At the LAK on r2SCAN geometries level, an O atom (bonded to 1 In and 2 Ga at 1.86 to 2.11 Å) in amorphous In-Ga-Zn oxide (In:Ga:Zn = 1:4:1) (defect-free, quenched sample 7) (remark: such values missed their lab check; a learned potential made the glass) shows a quadrupole coupling C_Q of ¹⁷O of 5.17 MHz.